A Zn atom (neighbours O at 1.94, 2.02 and 2.10 Å; H at 1.63 Å; nearest metal Ga at 2.86 Å; 1.63 Å from the defect) at an O vacancy holding two H (charge +2; as one H on metal and a hydroxyl; the missing O was bonded to 2 Ga and 2 Zn; nearest metals Ga at 1.9 Å, Zn at 1.9 Å, Ga at 2.4 Å, Zn at 2.5 Å and Zn at 3.3 Å) in amorphous Ga-Zn oxide (Ga:Zn = 2:1) was studied in r2SCAN ΔSCF (remark: not checked against measurements; a learned potential made the glass; without the cell's charged background, about 0.2 eV higher per unit of positive charge), where its ΔBE(Zn 2p) relative to the Zn mean in the defect-free film equals 0.53 eV. A Zn atom (neighbours O at 1.92, 1.94, 2.01 and 2.11 Å; nearest metal Zn at 2.67 Å; 2.46 Å from the defect) at an O vacancy (charge +2; the missing O was bonded to 5 Zn; nearest metals Zn at 2.0 Å, Zn at 2.1 Å, Zn at 2.1 Å, Zn at 2.5 Å and Zn at 2.5 Å) in amorphous In-Zn-O with In:Zn = 1:2 was studied in LAK ΔSCF on r2SCAN geometries (remark: not checked against measurements; a learned potential made the glass; includes a lasting rearrangement of the glass; without the cell's charged background, about 0.2 eV higher per unit of positive charge), where its ΔBE(Zn 2p) relative to the Zn mean in the defect-free film equals -0.18 eV.